With PBE+D3(BJ), we obtain for a free-standing 2D crystal of Bi3SbTe6 (space group #6) (1 ML) a VBM depth below vacuum of 5.2 eV.
With optB88-vdW, we obtain for the (100) facet of hafnium germanate (space group #65) (13.1 Å thick film) a VBM depth below vacuum of 8.0 eV.
Calculations on MnNi3O4 (space group #10) with DFT-PBEsol yield an a of 2.974 Å, a lattice constant b of 5.871 Å and a c-axis length of 4.161 Å.
Calculations on a neutral Te-on-Se antisite (site 3 of 3) in TaMoSe3Te (space group P3m1) (24-atom cell, from the pure elements) with DFT (LDA) (remark: doubtful: it includes the strain energy of another functional's geometry) yield a formation enthalpy of 0.5 eV.
Calculations on the (110) facet of TiVCN (space group #123) (8.3 Å thick film) with DFT-PBEsol yield a density of states within about 0.2 eV of the Fermi energy of 0.567 states/eV per atom.
With mBJ, we obtain for O-site P (P_O) (site 2 of 2) in HfTiSi2O8 (space group #119) (substituted fraction x = 1/24) a calculated gap between the highest occupied and lowest unoccupied levels of 1.798 eV.
Calculations on the (010) surface of Ba3Cd2As4 (space group C2/m) (9.3 Å film) with DFT-PBE yield a VBM depth below vacuum of 3.1 eV.
With DFT (r2SCAN), we obtain for a neutral Si vacancy (site 6 of 8) in Hf4Ti3IrSi8 (space group Pm) (32-atom cell) an avg. 1NN radial relaxation around the defect (+ outward, − inward) of 0.031 Å and a maximum change in position of a host atom of 0.286 Å.
Calculations on the (100) facet of NiCu2 (space group #71) (5.0 Å thick film) with MEAM (force field) yield a γ_surf of 1.5 J/m².
With PBE+D3(BJ), we obtain for the (100) facet of MgZn5O6 (space group #5) (9.7 Å thick film) a calculated min. direct gap of 1.543 eV.
Calculations on FeIrCo12 (space group R-3) with DFT-PBEsol yield a spin polarization near the Fermi level of -40.62 %, a largest local spin magnetic moment μ_spin of 2.562 μ_B and a ΔE_mix vs. R-3 IrCo6 and R-3 FeCo6 of -0.203 meV/atom.
Calculations on Si3Ge3N8 (space group C2) with WC yield an electron effective mass of 0.37 m₀.
Calculations on a free-standing 2D crystal of gallium(II) sulfide (space group #160) (1 ML) with DFT (LDA) yield a cleavage energy E_cl of 0.1 J/m².
With PBE+D3(BJ), we obtain for SrCa3Mg8 (space group P3m1) (remark: doubtful: it includes the strain energy of another functional's geometry) a ΔE_mix vs. P63/mmc CaMg2 and P63/mmc SrMg2 of 2.663 meV/atom.
With BLYP, we obtain for the (11-20) facet of O3-type sodium chromium disulfide (5.3 Å thick film) a net magnetization of 0.6 μ_B/atom.
With DFT-PBE, we obtain for the (010) facet of CdHg4Se4Te (space group #44) (4.5 Å thick film) a CBM depth below vacuum of 4.3 eV.